Computed values

* monoclinic Pt3Ni2Ti4 in C2/m: r²SCAN average volume per atom 14.5 Å3/atom